Ba2Pd2Au15 (space group R-3m) by DFT-r2SCAN => total DOS at the Fermi energy calculated with SOC 0.28 per eV per atom
Bi2NdNa3S6 (space group C2/m) by DFT-r2SCAN (remark: 4f levels left out) => hull distance 0.0 meV per atom, crystal density 4.73 g/cm3, formation enthalpy with spin-orbit coupling -1.230 eV per atom
Al2AuMg6 (space group P-62m) by DFT-r2SCAN => bulk modulus B_0 55 GPa
AlTa2C MAX phase by DFT-r2SCAN => imaginary dielectric function ε_2 (interband only) at 0.5 eV 19, imaginary dielectric function ε_2 (interband only) at 0.75 eV 21, imaginary dielectric function ε_2 (interband only) at 1 eV 20, imaginary dielectric function ε_2 (interband only) at 1.25 eV 19, imaginary dielectric function ε_2 (interband only) at 1.5 eV 19, imaginary dielectric function ε_2 (interband only) at 2 eV 16
PuLi2Cl6 (space group P42/mnm) by r2SCAN+U => V/N 24.2 Å³/atom
Sn2PtSr2 (space group C2/m) by DFT-r2SCAN => stiffness matrix element C44 33.2 GPa, stiffness matrix element C55 27.9 GPa, stiffness matrix element C66 23.3 GPa, stiffness matrix element C15 -6.6 GPa, stiffness matrix element C25 8.8 GPa, stiffness matrix element C35 -3.5 GPa
Ti5Li3Na5O14 (space group P1) by DFT-r2SCAN => Ti 3d electron count per atom (filled states) 2.0, band center ε_3d − E_VBM of occupied Ti states -2.75 eV, O 2p electron count per atom (filled states) 5.0, band center ε_2p − E_VBM of occupied O states -1.82 eV
V7P6O24 (space group P-1) by r2SCAN+U shifted to the HSE06 gap => refractive index n at 4° from [010] (λ = 589 nm) 1.15, refractive index at 589 nm for light polarized at 11° to a 1.56, refractive index at 589 nm nearly normal to the ab plane 1.74
RuPbLi2F8 (space group C2/m) by DFT-r2SCAN => ΔE to next VB (same spin) 0.57 eV
Be2GeSiAs4 (space group I-4) by DFT-r2SCAN => in-plane (ab) electron effective mass 0.31 mₑ, electron effective mass m_e* along the c direction 0.44 mₑ
Sr4Cu (space group Pm-3m) by DFT-r2SCAN => reflectance trough wavelength 440 nm, reflectivity at the dip 43 %
Co2ZrSc (space group P4/mmm) by DFT-r2SCAN => EFG tensor eigenvalue V_zz for Sc -0.41 ×10²¹ V/m², η_Q(Sc) 0.00, Sc quadrupolar coupling constant C_Q (absolute value) 2.18 MHz, highest ν_NQR(Sc) 0.466 MHz, EFG tensor eigenvalue V_zz for Zr 0.67 ×10²¹ V/m², η_Q(Zr) 0.00
Pt2LuSi2 (space group P4/nmm) by DFT-r2SCAN => real dielectric function ε_1(633 nm) -1.7, imaginary part of the dielectric function at 633 nm 11
GaNi3Te2 (space group P63/mmc) by r2SCAN+rVV10 => reflectance trough wavelength 730 nm, reflectivity at the dip 34 %
Sn2CdGd (space group P4/mmm) by DFT-r2SCAN => unsigned on-site spin magnetic moment (Gd, w/ SOC) 7.18 μB
Pt5Ni2Co2 (space group C2/m) by DFT-r2SCAN => average atomic basin volume of cobalt from Bader analysis 9.9 Å3, average atomic basin volume of nickel from Bader analysis 10.3 Å3, average atomic basin volume of platinum from Bader analysis 16.3 Å3